With HSE06-D3(BJ)//r²SCAN+rVV10, we obtain for the reaction Zn* + F* + H2(g) → ZnH* + HF(g) at a top Zn atom (originally bonded to 4 F and 1 O) on fluorinated (10-10)-oriented wurtzite ZnO, fluorine areal density 11.9×10¹⁴ cm⁻² (lateral cell area of 1.34 nm²) (remark: not checked against measurements; a state may be metastable; the surface is metastable, as it has a lower form) a reaction energy of the ligand's uptake of 0.91 eV. Calculations on the reaction Zn(OCH3)* + F* + CH3OH(g) → Zn(OCH3)2* + HF(g) at a top Zn atom (originally bonded to 5 F) on ZnF2(110) (1.65 nm² cell) with ωB97M-V//r²SCAN+rVV10 (remark: not checked against measurements) yield a reaction energy of the ligand's uptake of 0.13 eV. With HSE06-D3(BJ)//r²SCAN+rVV10, we obtain for the reaction Al* + F* + Ga(NMe2)3(g) → Al(NMe2)* + GaF(NMe2)2(g) at a top Al atom (originally bonded to 5 F) on α-AlF3(11-20) (lateral cell area of 1.39 nm²) (remark: not checked against measurements) a reaction energy of the ligand's uptake of -0.05 eV. Calculations on the reaction Hf(HCOO)2* + HCOOH(g) → Hf(HCOO)3* + H* (on O) at a top Hf atom (originally bonded to 6 O) on clean (-111) facet of m-HfO2 (lateral cell area of 1.31 nm²) with HSE06-D3(BJ)//r²SCAN+rVV10 (remark: not checked against measurements; a state may be metastable) yield a reaction energy of the ligand's uptake of -1.76 eV. Calculations on the reaction Zr(C2H5)2* + F* + C2H6(g) → Zr(C2H5)3* + HF(g) at the added Zr atom (originally bonded to 6 F) on β-ZrF4(100) plus one ZrF4 formula unit (lateral cell area of 1.54 nm²) with HSE06-D3(BJ)//r²SCAN+rVV10 (remark: not checked against measurements) yield a reaction energy of the ligand's uptake of 2.91 eV. Calculations on the reaction Hf* + PMe3(g) → Hf(PMe3)* at the added Hf atom (originally bonded to 6 F) on HfF4(100) with one added HfF4 unit (1.52 nm² cell) with RPBE//r²SCAN+rVV10 (remark: not checked against measurements) yield a reaction energy of the ligand's uptake of -0.67 eV. Calculations on the reaction Al(OCH3)* + CH3OH(g) → Al(OCH3)2* + H* (on O) at a top Al atom (originally bonded to 3 O) on bare a-Al2O3 slab (lateral cell area of 1.11 nm²) with r²SCAN+rVV10 (remark: not checked against measurements; one patch of a glass that a learned potential made) yield a reaction energy of the ligand's uptake of -2.59 eV. With r²SCAN+rVV10, we obtain for the reaction Hf* + F* + Zn(C2H5)2(g) → Hf(C2H5)* + ZnF(C2H5)(g) at a top Hf atom (originally bonded to 5 F and 1 O) on a-HfO2 with 6.7 F/nm² (lateral cell area of 1.19 nm²) (remark: not checked against measurements; one patch of a glass that a learned potential made; the surface is metastable, as it has a lower form) a reaction energy of the ligand's uptake of 1.04 eV. Calculations on the reaction HfI* + F* + SiI4(g) → HfI2* + SiFI3(g) at a top Hf atom (originally bonded to 6 F) on HfF4(100) surface (lateral cell area of 1.52 nm²) with r²SCAN+rVV10 (remark: not checked against measurements; a state may be metastable) yield a reaction energy of the ligand's uptake of -0.11 eV. Calculations on the reaction Ni* + F* + CH4(g) → Ni(CH3)* + HF(g) at a top Ni atom (originally bonded to 5 F) on NiF2(110) (1.20 nm² cell) with r²SCAN+rVV10 (remark: not checked against measurements) yield a reaction energy of the ligand's uptake of 2.32 eV. With HSE06-D3(BJ)//r²SCAN+rVV10, we obtain for the reaction Ga(acac)* + F* + Sn(acac)2(g) → Ga(acac)2* + SnF(acac)(g) at the added Ga atom (originally bonded to 6 F) on GaF3(01-12) with a single GaF3 unit added (lateral cell area of 2.01 nm²) (remark: not checked against measurements; a state may be metastable) a reaction energy of the ligand's uptake of -1.20 eV. With rev-vdW-DF2//r²SCAN+rVV10, we obtain for the reaction Zn* + N2H4(g) → Zn(N2H4)* at a top Zn atom (originally bonded to 4 Cl) on delta-ZnCl2 (100) (lateral cell area of 1.82 nm²) (remark: not checked against measurements) a reaction energy of the ligand's uptake of -0.81 eV. With r²SCAN+rVV10, we obtain for the reaction InH* + F* + H2(g) → InH2* + HF(g) at a top In atom (originally bonded to 3 O and 3 F) on F-terminated bixbyite In2O3(111) (3.4 F nm⁻²) (lateral cell area of 1.78 nm²) (remark: not checked against measurements; a state may be metastable) a reaction energy of the ligand's uptake of 1.67 eV. With HSE06-D3(BJ)//r²SCAN+rVV10, we obtain for the reaction Ti(acac)* + Hacac(g) → Ti(acac)2* + H* (on O) at a top Ti atom (originally bonded to 5 O) on bare anatase TiO2 (101) slab (lateral cell area of 1.55 nm²) (remark: not checked against measurements; a state may be metastable) a reaction energy of the ligand's uptake of -1.01 eV. With r²SCAN+rVV10, we obtain for the reaction Y* + F* + HNMe2(g) → Y(NMe2)* + HF(g) at a top Y atom (originally bonded to 8 F) on YF3(010) (1.66 nm² cell) (remark: not checked against measurements) a reaction energy of the ligand's uptake of 1.44 eV. Calculations on the reaction Sc* + HCOOH(g) → Sc(HCOO)* + H* (on O) at a top Sc atom (originally bonded to 5 O) on bare bixbyite Sc2O3(111) (1.67 nm² cell) with RPBE//r²SCAN+rVV10 (remark: not checked against measurements; a state may be metastable) yield a reaction energy of the ligand's uptake of -1.42 eV.